First-principles data

At the r2SCAN with half a core hole level, an O atom (neighbours Zn at 1.86 Å (which has 3 O), Zn at 1.89 Å (4 O), In at 2.05 Å (5 O)) in underdense amorphous InGaZnO4 of density 5.24 g/cm³ (defect-free, quenched sample 8, 1 eV broadening, energy scale calibrated to ZnO's measured peak) (remark: such values missed their lab check; a learned potential made the glass) shows an onset energy of the oxygen K-edge NEXAFS spectrum at the 0.25 Mb level of 531.67 eV, a centre of gravity of the oxygen K-edge X-ray absorption spectrum over 528–548 eV of 538.69 eV, an O K-edge XAS peak position (1st of 2 peaks) of 537.6 eV and an energy of the 2nd of 2 maxima in the oxygen K-edge X-ray absorption spectrum of 545.2 eV.